Simulation summary

Compound; Symmetry; Theory; Result
K₂Cr₂NpS₆; C2/m; r2SCAN meta-GGA; "conduction-band effective mass along b 0.97 m_e; electron m* (∥ a) 0.97 m_e; out-of-plane (⊥ ab) electron effective mass m* 6.5 m_e"
C9H6BrNO; P21/c; r2SCAN+rVV10; "electron DOS effective mass 11 m_e; effective density of states at the conduction band edge at 300 K 9.2e+20 cm⁻³; energy of the next conduction band above the lowest one 0.00 eV; hole effective mass mh* 13 m_e; hole DOS mass mdh 17 m_e; NV (300 K) 1.7e+21 cm⁻³"
NaPb₂NpO₆; P2₁/c; HSE06 hybrid DFT; "computed minimum direct band gap 2.49 eV; computed Eg (with SOC) 2.17 eV; computed minimum vertical band gap in the presence of SOC 2.17 eV"
PbV(PO₄)₂; C2/m; HSE06 hybrid DFT; computed band gap 2.98 eV
Ca2ZnZrS5; Cmc21; r2SCAN meta-GGA; "slope of Eg versus pressure -105 meV/GPa; computed V(dE_g/dV) 4.24 eV; computed rate of change of the minimum vertical gap with the natural logarithm of volume 4.05 eV; bulk modulus −V(∂P/∂V) 40.3 GPa"
Ta₃NbAu; P1̄; r2SCAN meta-GGA; "average partial charge on tantalum by Bader partitioning 0.31 e; average partial charge on niobium by Bader partitioning 0.46 e; average partial charge on gold by Bader partitioning -1.39 e"
Fr2AuAs; Cmcm; r2SCAN+rVV10; "average Bader volume of Fr 41.0 Å3; average Bader volume of Au 32.0 Å3; average Bader volume of As 35.5 Å3"
Co₃Ga₂Al₂; R3̄m; r2SCAN meta-GGA; cell volume per atom 12.9 Å³ per atom
K₂MnHfSe₄; P2/m; r2SCAN+rVV10; "computed minimum direct band gap 0.79 eV; computed Eg (with SOC) 0.72 eV"
Ca₂Ti₆O₁₁N₂; Cm; r2SCAN meta-GGA; "electron DOS effective mass 2.8 m_e; effective density of states at the conduction band edge at 300 K 1.2e+20 cm⁻³; energy of the next conduction band above the lowest one 0.35 eV; hole effective mass mh* 17 m_e; hole DOS mass mdh 18 m_e; NV (300 K) 1.8e+21 cm⁻³"
Y₂Pt₂Ga₃; C2/m; r2SCAN meta-GGA; "plasma energy 3.94 eV; rms band velocity at the Fermi level 4.49 ×10⁵ m/s; bulk resistivity × electron mean free path 16.8 ×10⁻¹⁶ Ω m²; minimum plasma frequency 2.88 eV; ħω_p (max) 4.76 eV; ρλ product along the best axis 13.2 ×10⁻¹⁶ Ω m²"
TaNbS4; Pm; r2SCAN+rVV10; "elastic constant C11 197 GPa; elastic constant C12 62.9 GPa; elastic constant C13 7.8 GPa; elastic constant C22 203 GPa; elastic constant C23 7.2 GPa; elastic constant C33 46.7 GPa"